First-principles data

An O atom (bonded to 2 In and 2 Zn; 2.49 Å from the defect) at an O vacancy with one H 3.4 Å away (charge -1; as H on metal; the missing O was bonded to 3 In and 1 Zn; the metals nearest to the vacant site are Zn at 1.6 Å, In at 1.9 Å, In at 1.9 Å, In at 2.8 Å and In at 3.4 Å) in amorphous In-Zn oxide (In:Zn = 1:1) was studied in r²SCAN (remark: such values missed their lab check; a learned potential made the glass; it may ionize in a larger cell; metals trap two of the electrons, and in HSE06 such forms are almost never as stable as charge +1), where its quadrupole coupling C_Q of ¹⁷O equals 3.60 MHz and its field-gradient asymmetry η equals 0.35.